{"compound": "amorphous SiO2 with 4.1×10¹⁴ OH/cm²", "system": "reaction O-H* + MoCl5 → O-MoCl4* + HCl at a full inhibitor layer of pinacolborane (bound by HBpin + H* → BC6H12O2* + H2; 2.8 per nm²), 1.45 nm² cell, gas at 10 Pa", "method": "transition-state theory on r2SCAN+rVV10", "remark": "not checked against measurements; one patch of a glass that a learned potential made; the reference layer relaxed to a lower form; the slab has a lower form; with estimated vibrations", "log10 of net reaction events per site per second at 250 °C, disregarding competing reactions": -16.2, "log10 of net reaction events per site per second at 400 °C, disregarding competing reactions": -12.8, "log10 of net reaction events per site per second at 550 °C, disregarding competing reactions": -10.5}